compound, symmetry, case, theory, E_form [eV]
inverse perovskite AlNTi₃, -, "neutral vacant N site, N-rich", r2SCAN, 3.67
sulvanite Cu₃NbTe₄, #215, "neutral vacant Cu site, Cu-rich", r2SCAN, 1.00
Cu₄Dy₄K₂Se₉, #12, "neutral vacant Cu site, Cu-rich", r2SCAN, 0.21
InN₃Sc₄, #194, "neutral vacant N site, N-rich", r2SCAN, 4.75